crystal, space group, functional, formation energy [eV/atom]
trigonal Ni2MnS3, P-3m1, r²SCAN+rVV10, -0.61
trigonal Li6O2(O2), P-3m1, r²SCANh, -1.76
Mg2TiO3(TeO3), P-3, r²SCAN+rVV10, -2.61
monoclinic Li2OsO3, C2/m, r²SCAN, -1.64